Calculated properties

Formula & Symmetry & Functional & Theoretical band gap [eV] \\
\hline
Nb$_{4}$P$_{2}$O & P$\bar{6}$m2 & MS2 & 0.0 \\